DFT results

crystal  symmetry  theory  out-of-plane (c-axis) ρλ product [10⁻¹⁶ Ω m²]
CaLa₂SbN  P4/mmm, No. 123  DFT (r2SCAN)  14.72